rSCAN predicts that a two-dimensional (2D) nanosheet of Hf$_4$SeS$_3$Te$_4$ has an ionization energy of 4.85 eV.

PBEsol gives neutral titanium on the zirconium site (Ti$_{Zr}$) in rhombohedral ZrTiNO [R3m, rhombohedral] (28-site supercell) a density of states within about 0.4 eV of the Fermi level of 0.414 states/eV per atom.

r2SCAN+D3(BJ) predicts that the (11$\bar{2}$0) facet of trigonal InGa$_2$As$_2$Sb [P3m1, trigonal] (8.5 Å slab) (remark: doubtful: the k-points may have missed a band edge, or a crossing of bands) has an electron affinity of 3.81 eV.

PBE predicts that Sc2AuGaTe5 [P3m1] has a density of states within about 0.4 eV of the Fermi level of 0.398 states/eV per atom.

PBE gives an aluminum substitutional on tin (Al$_{Sn}$) in tetragonal HfSnSi$_2$O$_8$ [I$\bar{4}$m2, tetragonal] (site fraction 1/4) (remark: doubtful: the moment doesn't fit the electron count, so bands are partly filled on this k-mesh) a net spin moment of the cell of 0.852 μB and a largest spin moment on one atom of 0.145 μB.

PBEsol gives Mn substituting for Fe in marcasite-type FeSe2 [Pnnm] (1 in 8) a calculated gap between filled and empty levels of 0.000 eV.

rVV10 gives the neutral oxygen interstitial (O$_{i}$) in trigonal GeBi$_3$SbTe$_7$ [P3m1, trigonal] (36-site supercell) a largest shift of a host atom of 0.450 Å.

PBEsol predicts that orthorhombic TaNbW$_2$O$_8$ [Cmm2, orthorhombic] has a volume of 11.4 Å³/atom.